Calculated properties

When Si-H bond breaking of Si(GeH3)3-H, modeling SiGe, by water with the help of H3PO4 in aqueous medium (1 M etchant, +3 explicit H2O, direct reaction, no adduct formed) is calculated with ωB97M-V/C-PCM//B3LYP-D4 (remark: this method missed its lab check), the ΔG‡(25 °C, largest rise from reactants or any earlier minimum) is 159.5 kJ mol⁻¹ and the log10 of the pseudo-first-order Eyring rate constant per bond in s⁻¹ at 25 °C and 1 mol/L etchant is -15.2.
When the gas-phase ligand exchange SiH(N(CH3)2)3 + Zn(C2H5)2 → Si(CH2CH3)(N(CH3)2)3 + ZnH(C2H5) is calculated with ωB97M-V//ωB97X-D3(BJ), the Eckart tunneling correction factor for the highest transition state at 100 °C is 1, the Eckart tunneling correction factor for the highest transition state at 200 °C is 1, the Eckart tunneling correction factor for the highest transition state at 300 °C is 1 and the Eckart tunneling correction factor for the highest transition state at 400 °C is 1.
When inward hopping of F atoms at the Ti5Si3(0001) surface with Si/Ti termination (F_ads → F_sub for the weakest-bound of 2 adatoms per cell (4.2 atoms nm⁻²), minimum-energy sites, subsurface site taken within the first 2.15 Å, coadsorbates staying on the surface) is calculated with rev-vdW-DF2 (remark: not checked against measurements; the saddle leads to a state with another adatom moved), the zero-point-exclusive overall barrier height is 1.59 eV, the change in the energy barrier on including zero-point energy is 0 eV and the preexponential factor A at 300 °C is 1.7e+12 s⁻¹.
When an O atom (bonded to 3 In and 1 Zn; 2.44 Å from the defect) at interstitial H (charge +1; as a hydroxyl; nearest metals In at 2.4 Å, Zn at 2.5 Å, Zn at 2.6 Å, In at 2.6 Å and In at 2.6 Å) in amorphous 3:1:1 indium-gallium-zinc oxide is calculated with r2SCAN (remark: such values missed their lab check; a learned potential made the glass; the sign means little, as η is near 1), the electric quadrupole coupling constant C_Q of the O-17 nucleus is 1.35 MHz and the asymmetry parameter of the nuclear quadrupole interaction is 0.95.
When the etch step (*O)2Si(OH)2 + HF(g) + HF(g) → (*O)2SiF(OH) + HF(g) + H2O(g) (HF replacing OH, with a second HF as the proton's relay) on hydroxylated low-quartz SiO2(0001) with 9.7 geminal Si-OH per nm² (simulation cell with a 1.44 nm² cross-section parallel to the surface) is calculated with HSE06-D3(BJ)//r²SCAN+rVV10 (remark: not checked against measurements), the total adsorption energy of both molecules before reaction, negative if bound is -1.11 eV.
When interstitial Ti in diamond cubic Si in Fd-3m (charge 0, spin 1, about C3v symmetry, nucleus: Ti with 10 Si at 2.43 to 2.78 Å, part of the defect and with the most spin) is calculated with HSE06 (remark: transition-metal guests' couplings missed their lab check; the ground state is unsure; much of the isotropic part may be the PAW potential's error; the orbital term is left out, and may be large), the ⁴⁷Ti Fermi contact term a_iso is 17.1 MHz.
When the reaction IrF6* + B* → IrF5* + BF* on Ir(211) precovered with 3.7 B per nm² (1.09 nm² cell) is calculated with optB88-vdW//rev-vdW-DF2 (remark: the same calculation in rev-vdW-DF2 missed its lab check on clean surfaces' barriers; the barrier may be too high, as the path starts above the reactants' lowest state; the clean surface's value is doubtful; it binds differently on the clean surface), the coverage-induced shift of the transition-state energy from its clean-surface value, both relative to the gas phase is -0.62 eV.
We ran r2SCAN on an oxygen monovacancy neighboring a silicon substitutional on hafnium in HZO (HfZrO4) in No. 7 (O site, 2 Hf + 1 Zr neighbours at a mean 2.11 Å, net moment 1 μB at charge -1 and 0 μB at charge -2) (remark: it has rearranged away from the named sites; such values missed their lab check) and found that its relaxation energy in charge state -1, from the equilibrium geometry of charge state -2 is 0.92 eV, its HR factor, q = -1, starting at the q = -2 geometry is 33, its 1D effective phonon energy ħΩ, charge -1, -1/-2 CCD is 22 meV, its relaxation energy in charge state -2, from the equilibrium geometry of charge state -1 is 0.79 eV, its HR factor, q = -2, starting at the q = -1 geometry is 21 and its 1D effective phonon energy ħΩ, charge -2, -1/-2 CCD is 28 meV.
We ran PBEsol on trimolybdenum silicide (Mo3Si) in No. 223 (Cr3Si-type phase, stretched in the [111] direction under uniaxial stress conditions) (remark: the same calculation in r2SCAN missed its lab check) and found that its ideal tensile strength (first maximum of the true stress) is 31.8 GPa.
We ran RPBE on a 2-atom Pd cluster on TiN(111), with a full layer of O in the places of the next N (lowest form found, unreacted with the surface) (remark: the same calculation in r2SCAN+rVV10 missed its lab check; this method wrongly makes the bulk metal magnetic; an idealized termination) and found that its energy per atom relative to the bulk metal is 2.11 eV.
We ran HSE06 on an argon interstitial in 2H-molybdenum ditelluride (remark: this charge state isn't settled) and found that its closest argon–tellurium distance, charge state 0 is 2.96 Å.
When SiH2(NHtBu)2 adsorbed on bare bixbyite In2O3(111) (0.56 intact molecules per nm²) is calculated with HSE06-D3//r²SCAN+rVV10 (remark: not checked against measurements; at best metastable, as a reacted form is lower in r2SCAN+rVV10), the Ead (negative values indicate attraction to the surface) is -2.20 eV.
When the gas-phase protolysis Pt(CH3O)(CH3)2Cp + CH3OH → Pt(CH3O)2(CH3)Cp + CH4 is calculated with PBE0-D3(BJ)//ωB97X-D3(BJ) (remark: the same calculation in ωB97M-V missed its lab check on transition metals' reaction enthalpies), the ΔH_rxn at 298 K is 32.5 kJ mol⁻¹.
We ran ωB97X-D3(BJ) on an intermediate species in the gas-phase formation of Ru(SiCl3)Cl(CO)3 from RuCl2(CO)3 and SiCl2 via insertion (S = 0, new bonds formed and old bonds not yet broken) and found that its Ru-Cl internuclear distance for the bond broken in going from reactants to products is 2.56 Å, its Mayer bond order (MBO) of the Ru–Cl bond cleaved during the reaction is 0.40, its Ru–Si separation for the bond created by the reaction is 2.29 Å, its Mayer bond order of the Ru–Si bond formed in the reaction is 0.90, its Si–Cl separation for the bond created by the reaction is 2.15 Å and its Mayer bond order of the Si–Cl bond formed in the reaction is 0.88.
When a magnesium substitutional on gallium neighboring a lithium substitutional on gallium in wurtzite gallium(III) nitride (net spin moment: 2 μB for charge -1, 1 μB for charge -2) is calculated with HSE06 (remark: the pair isn't bound at some charges; such energies were too low in their lab check), the vertical luminescence energy for conduction-band electron capture, initial defect charge -1 is 1.47 eV and the vertical valence-band-to-defect transition energy, initial charge -1 is 1.74 eV.
When V_O + H near the interface of o-Hf0.5Zr0.5O2(100) on amorphous SiO2 (in o-Hf0.5Zr0.5O2, 1.8 Å away from interface 2) is calculated with TASK (remark: one site in one model; the passivant doesn't stay bonded at the defect; its depth differs with its charge; the same calculation in HSE06 missed its lab check), the (+3/+1) charge transition level above the VBM of orthorhombic Hf0.5Zr0.5O2 is 2.50 eV.
We ran LAK on r²SCAN geometries on AlSb (space group F-43m) doped with Zn to 1.1×10²¹ cm⁻³ (6.25% substitution of Al) (neutral dopants in a periodic supercell, lattice constants fixed at the undoped r2SCAN+rVV10 values, without SOC) (remark: not checked against measurements) and found that its depth of the Fermi level below the VBM (pristine host, same hole density, compensating jellium) is 0.280 eV.
We ran rev-vdW-DF2 on the reaction Mo((CH3)3CN)2(N(CH3)2)2* → Mo((CH3)3CN)(N(CH3)2)2* + (CH3)3CN* on Mo(321) precovered with 5.4 CO per nm² (1.67 nm² cell) (remark: this method missed its lab check on clean surfaces' barriers; the barrier may be far too high, as the path may not begin at the reactant's lowest pose; the layer rearranges into a higher form than its reference, and a lower one may exist) and found that its transition-state energy relative to the adsorbed reactant is 0.57 eV and its apparent activation energy relative to the gas-phase reactant is -2.72 eV.
When antipolar orthorhombic (Pbca) Hf0.5Zr0.5O2 with Be on 3.12% of the cation sites and compensating vacancies on 1.56% of the O sites (clamped to the polar phase's (001) plane at 0% biaxial strain, in its own lowest orientation, one quasi-random Zr16Hf15BeO63 cell) is calculated with r²SCAN+rVV10 (remark: not checked against measurements), the shortest pseudocubic lattice parameter is 5.015 Å, the bpc (apc ≤ bpc ≤ cpc) is 5.038 Å and the length of the longest pseudocubic cell edge is 5.244 Å.
We ran r²SCAN+rVV10 on (001)-oriented m-ZrO2 (P21/c) between two rhodium (110) electrodes shorted to each other (8 cation planes thick, clamped to the polar phase's lattice, twofold axis a along the polar phase's long axis, fcc Rh strained to fit the film, abrupt single-domain model, planes counted from an interface, mean of both sides) (remark: not checked against measurements) and found that its mean cation Bader charge q_Bader in cation plane 1 is 2.52 e, its mean cation Bader charge q_Bader in cation plane 2 is 2.67 e, its mean cation Bader charge q_Bader in cation plane 3 is 2.67 e and its mean cation Bader charge q_Bader in cation plane 4 is 2.67 e.
We ran PBEsol ΔSCF on r²SCAN+rVV10 geometries on a surface O atom (bonded to H and 2 Al, and to Al of the adsorbate; donating 2 H bonds to O; 0.1 Å above the adsorbate-free surface's top heavy atom) beside the adsorbed product of the step O-AlMe(OiPr)* + O3 → O-AlMe(OCMe2-OOOH)* (earlier: AlMe2(OiPr) monomer binds at O-H and loses Me as CH4) on hydroxyl-covered (0001) face of alpha-Al2O3 bearing 15.3 bridged OH groups per square nanometre (surface coverage 0.73 nm⁻²) (remark: its lab check passed, but had no case like this; the product may have lower forms) and found that its BE(O 1s) relative to E_vac of the surface prior to adsorption (single-line experimental calibration) is 536.21 eV and its oxygen 1s core-electron binding energy shift (ΔCEBE) from the same level in the substrate is 1.87 eV.
When a Ga atom (bonded to 3 N at 1.90 Å; 2.1 Å from the defect's centre; 0.9 Å into the GaN from the interface at the Ga face (0001) of GaN) at an N vacancy with added H (charge +2; 1.4 Å into the GaN from the interface at the Ga face (0001) of GaN) in a stack of Al0.25Ga0.75N grown pseudomorphically on GaN(0001) is calculated with HSE06 ΔSCF (remark: atoms' shifts narrowly missed their lab check; one small model of the interface; the alloy is an ordered stand-in; the passivant doesn't stay bonded at the defect), the Ga 2p core-level shift relative to the same atom in the defect-free structure is 1.41 eV.
When the solution-phase equilibrium [Mn(C2H7O7P2)(H2O)4]⁺ ⇄ [Mn(C2H6O7P2)(H2O)4] + H⁺ (solvent: water) (ligand, in any protonation state: 1-hydroxyethane-1,1-diphosphonate) is calculated with ωB97M-V/C-PCM//B3LYP-D4 with no outer waters and a literature proton hydration energy (remark: the same calculation in ωB97M-V/SMD missed its lab check), the pKa value at 25 °C is -3.6.
When a tantalum interstitial in cubic lanthana is calculated with r2SCAN (remark: the spin is unsure; a lower state may be missing), the number of unpaired electrons in the +5 charge state is 0.0, the number of unpaired electrons in the +4 charge state is 1, the number of unpaired electrons in the +3 charge state is 2, the number of unpaired electrons in the +2 charge state is 3, the number of unpaired electrons in the +1 charge state is 2 and the number of unpaired electrons in the 0 charge state is 1.
When a sulfur substitutional on arsenic neighboring a carbon substitutional on arsenic in cubic gallium(III) arsenide (charge 0, Cs symmetry, local vibrational mode: the 2nd highest of 3) is calculated with RPBE at r²SCAN's lattice, the ω_harm (64-site cell, 1 k-point) is 574 1/cm.
We ran ωB97M-V/C-PCM//B3LYP-D4 on HF2⁻-induced splitting of Si(GeH3)(OH)2-GeH3 (SiGe model cluster) at its Si–Ge bond under aqueous conditions (associative pathway, 6 additional explicit waters, etchant concentration 1 mol/L) (remark: this method missed its lab check) and found that its G_rel of the reactant complex (RC) at 25 °C, with the infinitely separated reactants set to zero is 20.3 kJ mol⁻¹, its first transition-state free energy referenced to the reactants at infinite separation (silicon–fluorine bond formation, 25 °C) is 45.2 kJ mol⁻¹, its Gibbs free energy at 25 °C of adduct intermediate Int1 referenced to the infinitely separated reactants is 20.6 kJ mol⁻¹, its G_rel(TS2) at 25 °C (Si–Ge bond rupture, isolated reactants = 0) is 34.3 kJ mol⁻¹, its ΔG(IM2) relative to isolated reactants (bond cleaved, new group on central atom, T = 25 °C) is 9.1 kJ mol⁻¹ and its Gibbs free energy of TS3 (H transfer) relative to the separated reactants at 25 °C is 17.0 kJ mol⁻¹.
We ran r2SCAN on boron phosphide (BP) in No. 216 (fully relaxed (111)[11-2] shear deformation) (remark: this method missed its lab check; another distortion may set in much earlier) and found that its ideal shear strength (ISS) taken as the first peak in true stress is 29.4 GPa and its ideal-strength-to-shear-modulus ratio is 0.185.
We ran r²SCAN+rVV10 on wurtzite-type AlN with boron substituted on 4.17% and yttrium on 4.17% of the cation sites (no applied stress, one quasirandom Al44B2Y2N48 supercell, single-domain homogeneous reversal by way of the h-BN-type structure) and found that its half of the polarisation reversal 2P_s along the c-axis is 134.2 μC/cm2, its mean distance moved by the anions relative to the cations is 1.175 Å and its average dynamical charge per anion along the switching path is -2.97 e.
When an O atom (bonded to 2 In and 2 Zn at 2.00 to 2.26 Å) in amorphous In-Zn oxide (In:Zn = 5:1) (defect-free, quenched sample 4) is calculated with LAK on r²SCAN geometries (remark: such values missed their lab check; a learned potential made the glass), the electric quadrupole coupling constant C_Q of the O-17 nucleus is -1.72 MHz.
We ran r²SCAN+rVV10//rev-vdW-DF2 on the reaction CH3CH(CH3)OH* → CH3CH(CH2)OH* + H* on Rh(111) precovered with 9.9 F per nm² (1.01 nm² cell) (remark: the same calculation in rev-vdW-DF2 missed its lab check on clean surfaces' barriers; any barrier to entering the layer is left out; the slab's lower magnetic state isn't used) and found that its apparent activation energy relative to the gas-phase reactant is -1.10 eV.
We ran r2SCAN on an iridium substitutional on titanium in titanium disilicide (TiSi2) in No. 70 (remark: not checked against measurements) and found that its heat of solution of iridium (references: bulk Ir and bulk Ti) is 0.72 eV.
When a 180° domain wall of (100) orientation in ZrO2 in its polar orthorhombic Pca2_1 structure (tetragonal distortion pattern preserved, polar layers aligned, strain perpendicular to the polar axis of -3% along a and 0% along b) is calculated with PBEsol (remark: not checked against measurements), the DW energy is 170 mJ/m², the domain-wall migration barrier for a one-step shift of the whole wall, with O staying in its cation tetrahedron is 48.5 mJ/m² and the ΔP across the domain wall with O confined to its cation tetrahedron is 116.7 μC/cm2.